LC-ωPBE-D3(BJ)/SMD//B3LYP-D4 run on oxidation of the Ge–H bond in the SiGe cluster model Ge(SiH3)(OH)2–H by H2O2 in aqueous solution, with 3 extra water molecules treated explicitly, 1 mol L⁻¹ etchant, oxidation via a multistep mechanism (remark: this method missed its lab check; the change with temperature is unreliable; ωB97M-V's barriers for Ge and SiGe are far above those from measured etch rates) finished: decadic logarithm of the Eyring–Polanyi rate per bond in s⁻¹ at 80 °C with etchant at 1 mol dm⁻³ = -13.9
ωB97M-V/C-PCM//B3LYP-D4 run on cleavage of the Zr–O bond by aqueous HF2⁻ in the Zr(OH)3-OZr(OH)3 cluster model of ZrO2, 6 additional explicit H₂O, etchant at 1 mol L⁻¹, path starting with binding of the new group at the metal center (remark: this method missed its lab check; the change with temperature is unreliable; the metal has fewer neighbors than in many solids, so may react far more easily than its film; the metal may hold too few waters; ωB97M-V's barriers on metals are below measured ones; forms with a further bridge, which can be much lower, were left out) finished: decadic logarithm of the Eyring–Polanyi rate per bond in s⁻¹ at 80 °C with etchant at 1 mol dm⁻³ = 4.7
ωB97M-V/C-PCM//B3LYP-D4 run on acid hydrolysis of the Si–O bond in the SiO2 cluster model Si(OH)2F-OSi(OH)3 by aqueous H3O⁺, 2 additional explicit H₂O, etchant at 1 mol L⁻¹, associative reaction path (remark: this method missed its lab check; the change with temperature is unreliable; probably too high, as the hydronium must stay beside the bond) finished: decadic logarithm of the Eyring–Polanyi rate per bond in s⁻¹ at 80 °C with etchant at 1 mol dm⁻³ = -1.9, decadic logarithm of the Eyring–Polanyi rate per bond in s⁻¹ at 160 °C with etchant at 1 mol dm⁻³ = -1.1
LC-ωPBE-D3(BJ)/SMD//B3LYP-D4 run on wet-etch step in which H3PO4 in water breaks the Sc-N bond of the ScN cluster model ScF2(H2O)-NHSc(OH)2(H2O), 3 additional explicit H₂O, etchant at 1 mol L⁻¹, path starting with binding of the new group at the metal center (remark: this method missed its lab check; the change with temperature is unreliable; the metal has fewer neighbors than in many solids, so may react far more easily than its film; the metal may hold too few waters; ωB97M-V's barriers on metals are below measured ones; forms with a further bridge, which can be much lower, were left out) finished: decadic logarithm of the Eyring–Polanyi rate per bond in s⁻¹ at 80 °C with etchant at 1 mol dm⁻³ = 3.9, decadic logarithm of the Eyring–Polanyi rate per bond in s⁻¹ at 160 °C with etchant at 1 mol dm⁻³ = 5.6
LC-ωPBE-D3(BJ)/SMD//B3LYP-D4 run on Ge-Si bond oxidation by H2O2 + HCl in water (SiGe, cluster model GeH3-SiH3), 3 more explicit waters, c(etchant) = 1 mol/L, etchant preassembled, oxidation in one step (remark: this method missed its lab check; the change with temperature is unreliable; ωB97M-V's barriers for Ge and SiGe are far above those from measured etch rates) finished: log10(k_Eyring/s⁻¹) per bond at 80 °C with 1 mol/L pre-associated etchant = -11.2
PBE0-D3(BJ)/SMD//B3LYP-D4 run on aqueous cleavage of the Si-Si bond of SiH(OSiH3)2-SiH3 (a cluster model of silicon's native oxide) by HF with H3O⁺, 3 additional explicit water molecules, 1 M preassociated etchant, associative pathway (remark: this method missed its lab check; the change with temperature is unreliable) finished: log10(k_Eyring/s⁻¹) per bond at 80 °C with 1 mol/L pre-associated etchant = -7.2
PBE0-D3(BJ)/SMD//B3LYP-D4 run on Ge–O scission by HF2⁻(aq) in the Ge(OH)3-OSiH3 cluster representing the oxide of SiGe, 4 additional explicit H₂O, etchant at 1 mol L⁻¹, associative reaction path (remark: this method missed its lab check; the change with temperature is unreliable) finished: decadic logarithm of the Eyring–Polanyi rate per bond in s⁻¹ at 80 °C with etchant at 1 mol dm⁻³ = 5.0
r2SCAN-D4/SMD//B3LYP-D4 run on the aqueous cleavage of the Ge-O bond of Ge(OH)3-OGe(OH)3 (a cluster model of GeO2) by OH⁻, 2 further explicit waters, etchant at 1 mol/L, associative path (remark: this method missed its lab check; the change with temperature is unreliable) finished: decadic logarithm of the Eyring–Polanyi rate per bond in s⁻¹ at 80 °C with etchant at 1 mol dm⁻³ = 8.3
r2SCAN-D4/SMD//B3LYP-D4 run on aqueous cleavage of the Ge-O bond of Ge(GeH3)2(OH)-OGeH3 (a cluster model of germanium's native oxide) by acid hydrolysis with H3O⁺, 3 additional explicit H₂O, etchant at 1 mol L⁻¹, associative reaction path (remark: this method missed its lab check; the change with temperature is unreliable) finished: decadic logarithm of the Eyring–Polanyi rate per bond in s⁻¹ at 80 °C with etchant at 1 mol dm⁻³ = 5.9, decadic logarithm of the Eyring–Polanyi rate per bond in s⁻¹ at 160 °C with etchant at 1 mol dm⁻³ = 5.4
DLPNO-CCSD(T)/CBS//B3LYP-D4 plus ωB97M-V/SMD solvation run on the aqueous cleavage of the Si-N bond of Si(OH)3-NH2 (a cluster model of silicon nitride) by NH3, 3 further explicit waters, etchant at 1 mol/L, associative path (remark: this method missed its lab check; the change with temperature is unreliable; ωB97M-V's Si-N barriers are far below those from measured etch rates) finished: decadic logarithm of the Eyring–Polanyi rate per bond in s⁻¹ at 80 °C with etchant at 1 mol dm⁻³ = 3.0
LC-ωPBE-D3(BJ)/SMD//B3LYP-D4 run on GeH2(SiH3)–SiH3 + H2O (aqueous Ge–Si cleavage assisted by NH3, SiGe cluster model), direct mechanism with no adduct intermediate, 3 additional explicit waters, etchant concentration 1 mol/L (remark: this method missed its lab check; the change with temperature is unreliable; ωB97M-V's barriers for Ge and SiGe are far above those from measured etch rates) finished: decadic logarithm of the Eyring–Polanyi rate per bond in s⁻¹ at 80 °C with etchant at 1 mol dm⁻³ = -12.2
ωB97M-V/C-PCM//B3LYP-D4 run on aqueous-phase Si–C scission by HF in the Si(OH)3-CH2Si(OH)3 cluster model of SiC or SiCO, 3 additional explicit H₂O, etchant at 1 mol L⁻¹, associative reaction path (remark: this method missed its lab check; the change with temperature is unreliable) finished: decadic logarithm of the Eyring–Polanyi rate per bond in s⁻¹ at 80 °C with etchant at 1 mol dm⁻³ = -11.0
ωB97M-V/C-PCM//B3LYP-D4 run on the aqueous cleavage of the Ti-O bond of Ti(OH)3-OTi(OH)3 (a cluster model of TiO2) by HF2⁻ with NH4⁺, 3 further explicit waters, etchant at 1 mol/L, its parts already together, a path on which the metal first binds the new group (remark: this method missed its lab check; the change with temperature is unreliable; B3LYP-D4 and ωB97M-V disagree, so the saddle may be misplaced; the metal has fewer neighbors than in many solids, so may react far more easily than its film; the metal may hold too few waters; ωB97M-V's barriers on metals are below measured ones; forms with a further bridge, which can be much lower, were left out) finished: log10(k_Eyring/s⁻¹) per bond at 80 °C with 1 mol/L pre-associated etchant = 1.9
LC-ωPBE-D3(BJ)/SMD//B3LYP-D4 run on cleavage of the Zr–O bond by aqueous OH⁻ in the Zr(OH)3-OZr(OH)3 cluster model of ZrO2, 1 M etchant, +2 explicit H2O, hydrolytic cleavage (remark: this method missed its lab check; the change with temperature is unreliable; the metal has fewer neighbors than in many solids, so may react far more easily than its film; the metal may hold too few waters; ωB97M-V's barriers on metals are below measured ones; forms with a further bridge, which can be much lower, were left out) finished: decadic logarithm of the Eyring–Polanyi rate per bond in s⁻¹ at 80 °C with etchant at 1 mol dm⁻³ = 5.6
ωB97M-V/C-PCM//B3LYP-D4 run on the aqueous oxidation of the Ge-H bond of GeH2(GeH3)-H (a cluster model of germanium) by ClO⁻, 3 further explicit waters, etchant at 1 mol/L, one-step oxidation (remark: this method missed its lab check; the change with temperature is unreliable; B3LYP-D4 and ωB97M-V disagree, so the saddle may be misplaced; only the oxidant's O transfer was searched, and its Cl transfer may be much faster; ωB97M-V's barriers for Ge and SiGe are far above those from measured etch rates) finished: decadic logarithm of the Eyring–Polanyi rate per bond in s⁻¹ at 80 °C with etchant at 1 mol dm⁻³ = -9.5
ωB97M-V/C-PCM//B3LYP-D4 run on the aqueous oxidation of the Si-Ge bond of SiH(GeH3)(OH)-GeH3 (a cluster model of SiGe) by H2O2 with HCl, 3 further explicit waters, etchant at 1 mol/L, its parts already together, multistep oxidation (remark: this method missed its lab check; the change with temperature is unreliable; ωB97M-V's barriers for Ge and SiGe are far above those from measured etch rates) finished: log10(k_Eyring/s⁻¹) per bond at 80 °C with 1 mol/L pre-associated etchant = -2.4
PBE0-D3(BJ)/SMD//B3LYP-D4 run on aqueous cleavage of the Ti-N bond of Ti(NH2)3-NHTi(NH2)3 (a cluster model of a nitrogen-rich nitride of Ti) by OH⁻, 1 M etchant, +3 explicit H2O, hydrolytic cleavage (remark: this method missed its lab check; the metal has fewer neighbors than in many solids, so may react far more easily than its film; the metal may hold too few waters; ωB97M-V's barriers on metals are below measured ones; forms with a further bridge, which can be much lower, were left out) finished: decadic logarithm of the Eyring–Polanyi rate per bond in s⁻¹ at 25 °C with etchant at 1 mol dm⁻³ = 8.0
ωB97M-V/C-PCM//B3LYP-D4 run on the aqueous cleavage of the Si-Cl bond of Si(SiH3)3-Cl (a cluster model of silicon after a halogen's etch) by HO2⁻ (keeping its O-O bond), 3 further explicit waters, etchant at 1 mol/L, associative path (remark: this method missed its lab check; the change with temperature is unreliable; rough, as its top isn't a saddle) finished: decadic logarithm of the Eyring–Polanyi rate per bond in s⁻¹ at 80 °C with etchant at 1 mol dm⁻³ = 8.6
ωB97M-V/C-PCM//B3LYP-D4 run on cleavage of the Si–O bond by aqueous OH⁻ in the Si(OSiH3)F2-OSiH3 cluster model of SiO2, cluster-continuum, 1 added explicit waters, etchant at 1 M, addition–elimination via an adduct (remark: this method missed its lab check; the change with temperature is unreliable; with so few waters the barrier may be far off) finished: decadic logarithm of the Eyring–Polanyi rate per bond in s⁻¹ at 80 °C with etchant at 1 mol dm⁻³ = 3.4
ωB97M-V/C-PCM//B3LYP-D4 run on Si–Si bond scission by HF2⁻ in water for the silicon model cluster SiF3–SiH(SiH3)2, 3 additional explicit H₂O, etchant at 1 mol L⁻¹, associative reaction path (remark: this method missed its lab check; the change with temperature is unreliable) finished: decadic logarithm of the Eyring–Polanyi rate per bond in s⁻¹ at 80 °C with etchant at 1 mol dm⁻³ = 4.8
LC-ωPBE-D3(BJ)/SMD//B3LYP-D4 run on aqueous oxidation of the Si-B bond of SiH2(OH)-BH3⁻ (a cluster model of boron-doped silicon) by H2O2 with HF, 3 more explicit waters, c(etchant) = 1 mol/L, etchant preassembled, oxidation in one step (remark: this method missed its lab check; the change with temperature is unreliable; another of the molecules may react from a side branch more easily; B3LYP-D4 and ωB97M-V disagree, so the saddle may be misplaced) finished: log10(k_Eyring/s⁻¹) per bond at 80 °C with 1 mol/L pre-associated etchant = -12.3
ωB97M-V/C-PCM//B3LYP-D4 run on cleavage of the Ge–Si bond by aqueous HF2⁻ in the GeH2(SiH3)-SiH3 cluster model of SiGe, direct mechanism with no adduct intermediate, 6 additional explicit waters, etchant concentration 1 mol/L (remark: this method missed its lab check; the change with temperature is unreliable; ωB97M-V's barriers for Ge and SiGe are far above those from measured etch rates) finished: decadic logarithm of the Eyring–Polanyi rate per bond in s⁻¹ at 80 °C with etchant at 1 mol dm⁻³ = -13.3
r2SCAN-D4/SMD//B3LYP-D4 run on splitting of the SiH2-Si bond by HF at a (100)-type edge atom of a water-solvated ten-atom silicon cage with dangling bonds saturated by hydrogen, 3 additional explicit H₂O, etchant at 1 mol L⁻¹, associative reaction path (remark: this method missed its lab check; the change with temperature is unreliable; rough, as its top isn't a saddle) finished: decadic logarithm of the Eyring–Polanyi rate per bond in s⁻¹ at 80 °C with etchant at 1 mol dm⁻³ = -3.0
LC-ωPBE-D3(BJ)/SMD//B3LYP-D4 run on W–O bond cleavage in WO2(OH)-OWO2OH (a cluster model of WO3) by F⁻ in aqueous solution, 6 additional explicit H₂O, etchant at 1 mol L⁻¹, path starting with binding of the new group at the metal center (remark: this method missed its lab check; the change with temperature is unreliable; the metal has fewer neighbors than in many solids, so may react far more easily than its film; the metal may hold too few waters; ωB97M-V's barriers on metals are below measured ones; forms with a further bridge, which can be much lower, were left out) finished: decadic logarithm of the Eyring–Polanyi rate per bond in s⁻¹ at 80 °C with etchant at 1 mol dm⁻³ = 6.6
LC-ωPBE-D3(BJ)/SMD//B3LYP-D4 run on Si–C bond scission in Si(OSiH3)(OH)2–CH3 (low-k SiCOH cluster model) by HF together with H3O⁺ in water, 3 additional explicit water molecules, 1 M preassociated etchant, associative pathway (remark: this method missed its lab check; the change with temperature is unreliable) finished: log10(k_Eyring/s⁻¹) per bond at 80 °C with 1 mol/L pre-associated etchant = -12.6
DLPNO-CCSD(T)/CBS//B3LYP-D4 plus ωB97M-V/SMD solvation run on the aqueous cleavage of the Al-N bond of Al(OH)2(H2O)-NH2 (a cluster model of AlN) by HCl, 3 further explicit waters, etchant at 1 mol/L, its parts already together, a path on which the metal first binds the new group (remark: this method missed its lab check; the change with temperature is unreliable; the metal has fewer neighbors than in many solids, so may react far more easily than its film; the metal may hold too few waters; ωB97M-V's barriers on metals are below measured ones) finished: log10(k_Eyring/s⁻¹) per bond at 80 °C with 1 mol/L pre-associated etchant = 6.4
r2SCAN-D4/SMD//B3LYP-D4 run on Ge-H bond cleavage of cluster GeH2(SiH3)-H (SiGe model) by H2O(aq) helped by NH3, direct mechanism with no adduct intermediate, 3 additional explicit waters, etchant concentration 1 mol/L (remark: this method missed its lab check; the change with temperature is unreliable; ωB97M-V's barriers for Ge and SiGe are far above those from measured etch rates) finished: decadic logarithm of the Eyring–Polanyi rate per bond in s⁻¹ at 80 °C with etchant at 1 mol dm⁻³ = -7.4
PBE0-D3(BJ)/SMD//B3LYP-D4 run on H3O⁺-promoted hydrolysis of the Si–F bond of Si(OH)3-F in aqueous acid, 1 M etchant, no further explicit water, associative path (remark: this method missed its lab check; the change with temperature is unreliable; with so few waters the barrier may be far off) finished: decadic logarithm of the Eyring–Polanyi rate per bond in s⁻¹ at 80 °C with etchant at 1 mol dm⁻³ = -8.4, decadic logarithm of the Eyring–Polanyi rate per bond in s⁻¹ at 160 °C with etchant at 1 mol dm⁻³ = -5.6
LC-ωPBE-D3(BJ)/SMD//B3LYP-D4 run on aqueous Si-Br bond hydrolysis in the halogen-etched Si model cluster Si(SiH3)3-Br, 1 further explicit water, in pure water, associative path (remark: this method missed its lab check; the change with temperature is unreliable; rough, as its top isn't a saddle) finished: log10 of the pseudo-first-order Eyring rate constant per bond in s⁻¹ at 80 °C in pure water = 1.2, log10 of the pseudo-first-order Eyring rate constant per bond in s⁻¹ at 160 °C in pure water = 2.0
r2SCAN-D4/SMD//B3LYP-D4 run on neutral Hf–O bond hydrolysis in HfF3–OHf(OH)3 (HfO2 cluster model) in water, model with 3 extra explicit waters, bond hydrolysis in pure water (remark: this method missed its lab check; the change with temperature is unreliable; the metal has fewer neighbors than in many solids, so may react far more easily than its film; the metal may hold too few waters; ωB97M-V's barriers on metals are below measured ones; forms with a further bridge, which can be much lower, were left out) finished: log10 of the pseudo-first-order Eyring rate constant per bond in s⁻¹ at 80 °C in pure water = 4.1, log10 of the pseudo-first-order Eyring rate constant per bond in s⁻¹ at 160 °C in pure water = 5.8
DLPNO-CCSD(T)/CBS//B3LYP-D4 plus ωB97M-V/SMD solvation run on Si–N bond-breaking reaction between NH3 and SiF3-NHSiH3 (silicon nitride in the cluster approximation) under aqueous conditions, 3 additional explicit H₂O, etchant at 1 mol L⁻¹, associative reaction path (remark: this method missed its lab check; ωB97M-V's Si-N barriers are far below those from measured etch rates) finished: decadic logarithm of the Eyring–Polanyi rate per bond in s⁻¹ at 25 °C with etchant at 1 mol dm⁻³ = 4.2
r2SCAN-D4/SMD//B3LYP-D4 run on hydrolysis of the Ge–O bond of Ge(OH)3-OSiH3 (a cluster model of SiGe oxide) in aqueous solution, associative mechanism, in pure water, 2 extra water molecules treated explicitly (remark: this method missed its lab check; the change with temperature is unreliable) finished: log10 of the pseudo-first-order Eyring rate constant per bond in s⁻¹ at 80 °C in pure water = 5.0, log10 of the pseudo-first-order Eyring rate constant per bond in s⁻¹ at 160 °C in pure water = 4.4